First-principles data

The sulfur–oxygen complex (S(As)–O(As)) in cubic GaAs (charge +1, spin 1/2, about Cs symmetry, nucleus: As with 4 Ga at 2.45 to 2.47 Å, 10.12 Å from the atom with the most spin) was studied in PBEsol on HSE06 geometries (remark: this charge is never the stable one; the isotropic part lacks core polarization; in a test radical the isotropic part was over 25% off the all-electron value), where its isotropic part of the ⁷⁵As hyperfine interaction equals 10.3 MHz and its b(⁷⁵As) (anisotropic hf term, A∥ = a + 2b) equals 2.12 MHz.